DFT-PBEsol predicts that Ag3AuS2 [No. 155] has a static dielectric constant of 13.8. PET-MAD-S 1.6 (machine-learned potential) predicts that MgYAu2Cd2 [No. 164] (+1% isotropic strain within the (0001) plane) has a volume of 21.3 Å³/atom. DFT (LDA) predicts that MnNi3Ga2 [No. 164] has a density of states within about 0.2 eV of the Fermi level of 0.603 states/eV per atom, a spin polarisation near the Fermi level of -26.09 % and a largest spin moment on one atom of 3.332 μB. r2SCAN+D3(BJ) predicts that AgAu3TeSe [No. 8] has a mean distance from Ag to its 6 nearest neighbours of 2.823 Å and a mean distance from Au to its 6 nearest neighbours of 2.776 Å. r2SCAN+D3(BJ) predicts that monoclinic As2Se3 (remark: without LO-TO splitting) has a highest zone-center phonon of 284 cm-1. optB86b-vdW gives Sc4As3S [No. 65] (remark: doubtful: it includes the strain energy of another functional's geometry) a formation energy of -1.61 eV/atom. TASK gives PdSe2 [P21/c] (-2% biaxial strain in the (001) plane) a calculated band gap of 0.46 eV. In the lab, PdSe2 (orthorhombic, Pbca) shows a band gap of 0.4 eV (polycrystal, thermal gap, p-type). DFT-PBEsol gives NaYSeTe [No. 24] (+1.6% isotropic strain within the (001) plane) a volume of 31.8 Å³/atom. HSE12s gives Cd3Zn2Se3STe [No. 8] (+2% axial strain in the [010] direction) (remark: without LO-TO splitting) a highest zone-center phonon of 297 cm-1. DFT (r2SCAN) predicts that BeTe [No. 136] (+2% axial strain in the [110] direction) has an energy relative to the unstrained cell of 1.768 meV/atom and a uniaxial stress, positive in tension of 1.212 GPa. DFT (r2SCAN) predicts that FrK3Cl4 [No. 65] (remark: without LO-TO splitting) has a highest zone-center phonon of 163 cm-1. TASK gives NaZnP [No. 187] a hole mass (harmonic mean over directions) of 0.281 m_e.